We ran r²SCAN on ε-dititanium nitride(001) in P4_2/mnm (thickness t = 7.5 Å) and found that its surface energy is 2.92 J m-2.
When Fe (Im-3m) is measured, the mean surface energy is 2.1 J/m² (generally measured just below the melting point). When iron(001) in Fm-3m (thickness t = 3.4 Å) is calculated with PBE (remark: doubtful: it includes the strain energy of another functional's geometry), the surface energy is 2.07 J m-2.
In experiments on SiO2 (phase not stated), the mean surface energy is 0.287 J/m² (surface free energy in vacuo). We ran LDA on silica(100) in I4_1/amd (thickness t = 5.3 Å) (remark: doubtful: it includes the strain energy of another functional's geometry) and found that its surface energy is 1.64 J m-2.
When AuSbTe2(11-20) in R3m (thickness t = 6.2 Å) is calculated with PBE+D3(BJ) (remark: doubtful: it includes the strain energy of another functional's geometry), the surface energy is 0.61 J m-2.
When the (11-20) surface of Al5P3Sb2 in R3m (4.1 Å film) is calculated with PET-MAD-S 1.6 (machine-learned potential), the surface energy is 0.57 J m-2.
When tetragonal lanthanum oxychloride(100) (thickness t = 8.1 Å) is calculated with PBEsol, the surface energy is 0.71 J m-2.
We ran SevenNet-l3i5 (machine-learned potential) on the (010) surface of TaVO5 in P21/m (5.6 Å film) and found that its surface energy is 0.51 J m-2.
We ran PET-OMAD-S (machine-learned potential) on CsGaS2-mC16(001) (thickness t = 11.0 Å) and found that its surface energy is 0.41 J m-2.
We ran PBE on orthorhombic ruthenium diboride(100) (thickness t = 11.4 Å) (remark: doubtful: it includes the strain energy of another functional's geometry) and found that its surface energy is 2.56 J m-2.
When the (001) surface of Mg2MnB6 in C2/m (6.1 Å film) is calculated with SevenNet-0 (machine-learned potential), the surface energy is 1.56 J m-2.
When the (100) surface of Sc3In2N5 in C2/m (18.6 Å film) is calculated with LDA (remark: doubtful: it includes the strain energy of another functional's geometry), the surface energy is 3.21 J m-2.
We ran PW91 on AgAl3(010) in C2/m (thickness t = 7.4 Å) (remark: doubtful: it includes the strain energy of another functional's geometry) and found that its surface energy is 0.79 J m-2.
When monoclinic silver carbonate(001) (thickness t = 9.8 Å) is calculated with PBEsol, the surface energy is 0.34 J m-2.
We ran r²SCAN on wurtzite magnesium telluride(10-10) (thickness t = 7.9 Å) (remark: doubtful: it includes the strain energy of another functional's geometry) and found that its surface energy is 0.35 J m-2.
When FeCoNi(100) in I4mm (thickness t = 3.7 Å) is calculated with PBEsol, the surface energy is 2.74 J m-2.
We ran r2SCAN+D3(BJ) on D023 zirconium trialuminide(100) in I4/mmm (thickness t = 4.0 Å) and found that its surface energy is 2.03 J m-2.